Within AMSET without the carriers' screening of phonons (r²SCAN's bands fitted to HSE06's, with spin-orbit coupling), TiTl<sub>2</sub>O<sub>3</sub> (space group Pnma, no. 62) is found to have a relative contribution of polar optical phonons to hole scattering in the pure crystal at room temperature of 94 %, a p-type power factor anisotropy at room temperature (AMSET, best-axis peak over worst-axis value at the same doping) of 5.0, a maximum p-type power factor along the best axis at room temperature from AMSET of 6.6 μW/(cm K²), a σ (p = 10¹⁹ cm⁻³, 300 K, AMSET) of 3 S/cm and a μ<sub>p</sub> from AMSET at room temperature and 10¹⁹ holes/cm³ of 2 cm2/V·s.